Calculated properties

| Formula | Space group | System | observed | Functional | Result |
|---|---|---|---|---|---|
| FeCoSi | Pnma | - | - | r²SCAN | mass density 7.17 g/cc; formation energy ΔEcp relative to the most competing phases 130 meV per atom; E_coh 4.94 eV/atom; DOS at the Fermi level 0.63 per eV per atom |
| Sc6MnBi2(10-10) slab | P-62m | spin polarisation off | - | GGA-PBEsol | work function φ 3.34 eV |
| Li2Cr(CO3)(PO4) | P21 | - | - | r2SCAN+U | magnetization M 0.00 Bohr magnetons per atom |
| Ba4Pd5PtP6 | Immm | - | - | r²SCAN | incompressibility 92 GPa |
| ZnPtO3 | R3c | - | - | r2SCAN+rVV10 | formation energy per atom -1.03 eV/atom |
| Ga2AlAsSe3 | P1 | element: Se | - | r2SCAN, harmonic | softest optical mode frequency at the Γ point (r2SCAN, negative for an unstable mode) 87 cm^-1; r2SCAN frequency of the highest-lying Γ phonon before the LO-TO correction 373 cm^-1; softest cell-doubling zone-boundary phonon in r2SCAN (imaginary frequencies given as negative) 49 cm^-1; most negative vibrational frequency with the r2SCAN meta-GGA (0 if all frequencies are real) 0 cm^-1; maximum phonon frequency (r2SCAN) 389 cm^-1; mode-averaged phonon frequency ω_avg from the r2SCAN meta-GGA 179 cm^-1 |
| NbAs(114) slab | I41md | - | - | r²SCAN | surface energy σ 2.05 J/m2 |
| Th4B2C5 | C2/m | - | - | r²SCAN | formation energy per atom -0.52 eV/atom |
| ZnSiAs2 | P-4m2 | - | ZnSiAs2 (chalcopyrite, I-42d): smallest direct gap 2.13 eV (300 K, A transition, pseudodirect material) | HSE06 | calculated minimum direct band gap 1.00 eV |
| Pd5Cd2In(116) slab | I4/mmm | - | - | r2SCAN+rVV10 | surface energy σ 1.61 J/m2 |
| thiospinel NiRh2S4 | - | - | - | r²SCAN | volume per atom 16.2 A^3/atom |
| ordered Cd0.8Zn0.2Se | R3m | - | - | r2SCAN+rVV10 | highest hole effective mass in any crystal direction 2.85 m_0; energy separation between the highest and second-highest valence bands at the VBM k-point 0.00 eV; closest approach in energy of the top valence band to the next lower band around the VBM 0.00 eV; depth of the highest opposite-spin valence state below the valence band maximum 0.00 eV |
| Mg2AsN3 | Cmc21 | - | - | AMSET without the carriers' screening of phonons (r2SCAN's bands fitted to HSE06's, with spin-orbit coupling) | polar optical phonon (POP) fraction of intrinsic hole scattering at 900 K 79 %; p-type power factor anisotropy at 900 K (AMSET, best-axis peak over worst-axis value at the same doping) 2.7; maximum p-type power factor along the best axis at 900 K from AMSET 12.5 μW/(cm K²); AMSET electrical conductivity at 900 K for a hole concentration of 10¹⁹ cm⁻³ 3 S/cm; μh (p = 10¹⁹ cm⁻³, 900 K, AMSET) 2 cm² V⁻¹ s⁻¹ |
| Fe5Ir3 | P4/mmm | - | - | r²SCAN | shear elastic modulus 114 GPa; E-modulus 295 GPa |
| Sc3CoGa5(051) slab | Amm2 | - | - | r²SCAN | surface energy σ 1.48 J/m2 |
| Mn3CoSi | P213 | - | - | GGA-PBEsol | mass density 7.71 g/cc; formation energy ΔEcp relative to the most competing phases 61 meV per atom; DOS at the Fermi level 0.85 per eV per atom |
| Ni6ZnSb(0001) slab | P-6m2 | - | - | r²SCAN | surface energy σ 1.66 J/m2 |
| ZnMoN2(0001) slab | P63/mmc | - | - | r²SCAN | surface energy σ 1.58 J/m2 |
| SrRh12B6(10-11) slab | R-3m | - | - | r²SCAN | work function φ 3.73 eV |
| Ti5Ge3 | P63/mcm | - | - | r²SCAN | phonon-limited resistivity at room temperature along the most conductive direction (r2SCAN, with any spin-orbit correction) 36.64 micro-ohm cm; density × phonon-limited electrical resistivity at room temperature 332.6 μΩ cm g/cm³ |
| Mn2B3 | Cmcm | - | - | r²SCAN | calculated energy band gap 0.00 eV |
| Y6SbP4 | Cmcm | - | - | r2SCAN, from the optical spectrum | intraband plasma energy ħω_p 2.45 eV |
| Sc2O2S | P63/mmc | - | - | r²SCAN | mass density 3.78 g/cc; formation energy ΔEcp relative to the most competing phases -34 meV per atom; E_coh 6.68 eV/atom |
| Hf3Ga2 | P4/mbm | - | - | GGA-PBEsol | calculated energy band gap 0.00 eV |
| GeS2 | Fd-3m | - | - | r²SCAN | phonon thermal conductivity κph in the direction where it is highest, from the Boltzmann equation with r2SCAN at room temperature 5.08 W m⁻¹ K⁻¹ |
| Zr6C2N | P42/mnm | - | - | r2SCAN with the coupling to phonons | Sommerfeld constant from r2SCAN with any spin-orbit coupling correction included 23.27 mJ/(mol K²) |
| NbOsB | Pbam | - | - | r²SCAN | magnetization M 0.00 Bohr magnetons per atom |
| Cu2Al2Te3Se | C2 | temperature: 300, mass of: Te, mass: 95.2 | - | Boltzmann equation in r2SCAN, with Te's mass set to 95.2 | κl,avg (300 K, BTE, r2SCAN, mass of one element modified) 7.02 W m⁻¹ K⁻¹; lattice thermal conductivity along the most conductive direction at room temperature (BTE, r2SCAN, atomic mass of one element changed) 7.49 W m⁻¹ K⁻¹; smallest principal component of the lattice thermal conductivity tensor at room temperature from the Boltzmann transport equation with r²SCAN and a modified mass for one element 6.44 W m⁻¹ K⁻¹; lattice thermal conductivity anisotropy κ_max/κ_min at room temperature with one element's mass changed (BTE, r2SCAN) 1.16; isotopically pure average lattice thermal conductivity at room temperature (r2SCAN, BTE, one element's mass changed) 7.10 W m⁻¹ K⁻¹; average frequency-normalised phonon broadening at room temperature from Boltzmann transport in r2SCAN with a modified mass for one element 1.32 % |
| BaGe2O5 | Cmce | - | - | r2SCANh | calculated minimum direct band gap 3.78 eV; calculated electronic band gap Eg with SOC included 3.78 eV; mass density 6.18 g/cc; formation energy ΔEcp relative to the most competing phases 31 meV per atom |
| Nb12RhSn3 | Pmmm | - | - | r²SCAN | calculated energy band gap 0.00 eV |
| MgAl5O8 | F-43m | (211) surface | - | r²SCAN | surface energy σ 0.21 J/m2 |
| HfSnO4 | Cmmm | - | - | r2SCAN, without spin-orbit coupling, over all directions | effective mass of electrons 0.37 m_0 |